Computed values

When the transition state of the gas-phase ligand exchange Ru(Me-amd)2(CO)2 + BH3 → RuH(Me-amd)(CO)2 + BH2N(C(CH3)(NCH3))(CH3) (singlet path, step 1 of 2; Me-amd: N,N'-dimethylacetamidinate) is calculated with ωB97X-D3(BJ), the d(B–N) for the bond formed by the reaction is 1.62 angstrom and the MBO of the B–N bond that forms in the reaction is 0.59.

When an intermediate of the gas-phase ligand exchange Al(N(CH3)2)3 + BH3 → AlH(N(CH3)2)2 + BH2N(CH3)2 (2S+1 = 1, both reactant-side and product-side bonds present) is calculated with ωB97X-D3(BJ), the d(B–N) for the bond formed by the reaction is 1.61 angstrom and the MBO of the B–N bond that forms in the reaction is 0.65.

When the first intermediate in the aqueous cleavage of the B-N bond of B(OH)2-NHB(NH2)2 (a cluster model of boron nitride) by OH⁻ (3 further explicit waters, etchant at 1 mol/L, associative path; at this point: adduct) is calculated with B3LYP-D4/C-PCM, the internuclear distance of the scissile B–N bond to the leaving group is 1.520 angstrom.

We ran ωB97X-D3(BJ) on gaseous B(NH2)2⁺ (singlet, cation of: diamidoboron) and found that its B(center)–N(ligand) distance is 1.333 angstrom and its ∠N–B–N is 180 deg.

When an intermediate of the gas-phase ligand exchange Cu(Me-amd) + BH3 → CuH + BH2N(C(CH3)(NCH3))(CH3) (singlet, with both the old and the new bonds; Me-amd: N,N'-dimethylacetamidinate) is calculated with ωB97X-D3(BJ), the d(B–N) for the bond formed by the reaction is 1.55 angstrom and the MBO of the B–N bond that forms in the reaction is 0.86.

We ran PBE0-D3(BJ) on gaseous [B(NEtMe)3]2 (remark: a species has a lower, rearranged form) and found that its interatomic distance between the central boron atom and the nitrogen atom of the ligand is 1.437 angstrom, its intrinsic atomic orbital (IAO) charge of the central B atom is 0.34 e, its net atomic charge of the central boron atom by Bader partitioning is 2.24 e and its M···M distance (M = central atom) is 4.916 angstrom.

When the transition state of the gas-phase ligand exchange Rh(Me-amd)(CO)2 + BH3 → RhH(CO)2 + BH2N(C(CH3)(NCH3))(CH3) (singlet path, step 2 of 2; Me-amd: N,N'-dimethylacetamidinate) is calculated with ωB97X-D3(BJ), the d(B–N) for the bond formed by the reaction is 1.42 angstrom and the MBO of the B–N bond that forms in the reaction is 1.25.

When the second intermediate in the aqueous cleavage of the B-N bond of B(NH2)(OH)-NHB(NH2)2 (a cluster model of boron nitride) by OH⁻ (3 further explicit waters, etchant at 1 mol/L, associative path; at this point: adduct) is calculated with B3LYP-D4/C-PCM, the internuclear distance of the scissile B–N bond to the leaving group is 1.691 angstrom.